[PBEsol] MgSc₂SiO₆ (space group R3): CBM effective mass = 2.14 m₀
[PBEsol] AgCuAl2Se4 (space group I-42m): CBM effective mass = 0.10 m₀
[r2SCAN] Ti2Ru3Sb2 (space group R3m): CBM effective mass = 0.69 m₀
[PBEsol] Sr₅CdO₆ (strontium cadmium oxide) (space group C2/m): CBM effective mass = 0.35 m₀
[mTASK] Al₃ScO₆ (aluminum scandium oxide) (space group R3̄) (remark: doubtful): CBM effective mass = 2.21 m₀
[optB88-vdW] NaLiAu₂Pb₂Te₄ (space group P2): CBM effective mass = 0.25 m₀
[PBEsol] Rb2MgSiS4 (space group I-42m): CBM effective mass = 0.29 m₀
[BEEF-vdW] Cd2Pb2SeTe3 (space group P3m1): CBM effective mass = 0.24 m₀
[LDA] CaPb₂Br₆ (calcium lead bromide) (space group R3̄m): CBM effective mass = 0.37 m₀
[r2SCAN+rVV10] H₂Sn₂SOI₂ (space group Cm): CBM effective mass = 0.42 m₀
[WC] Cu₂Al₂Se₃Te (space group C2): CBM effective mass = 0.11 m₀
[HSE06] AgCuHgGeTe₄ (space group I4̄) (remark: doubtful: the gap is so narrow that the bands may be inverted): CBM effective mass = 0.03 m₀
[vdW-DF3-opt2] CdMg₂S₂Se (space group Imm2): CBM effective mass = 0.20 m₀
[PBEsol+U] SrGeTa₂O₈ (space group C2/m) (remark: doubtful): CBM effective mass = 1.85 m₀
[PBEsol] InGa₃Al₂P₆ (indium gallium aluminum phosphide) (space group P3m1) (remark: doubtful): CBM effective mass = 0.34 m₀
[PBEsol+D3] RbLiTeI₆ (space group P312) (remark: doubtful: it relaxed to a cell whose proportions differ from the given one's by over 8%): CBM effective mass = 0.69 m₀
[rev-vdW-DF2] LuMoN3 (space group Ama2): CBM effective mass = 1.03 m₀
[r2SCAN+SOC] Au2ZnSiS2Te2 (space group C2): CBM effective mass = 0.25 m₀
[PBEsol] SrCaNI (space group P6₃mc): CBM effective mass = 0.64 m₀
[r2SCAN] Mg₂BeSe₃ (magnesium beryllium selenide) (space group Cc): CBM effective mass = 0.39 m₀
[r2SCAN] Rb₃AlGa₂Bi₃H₃ (space group R3): CBM effective mass = 0.03 m₀
[HSE06+D3(BJ)] Y₂SeO₅ (space group Aem2): CBM effective mass = 1.68 m₀
[HSE06] LiIBr2 (space group P63/mmc): CBM effective mass = 0.37 m₀
[PBEsol] intermetallic MgHfIrAl (space group F4̄3m): CBM effective mass = 1.21 m₀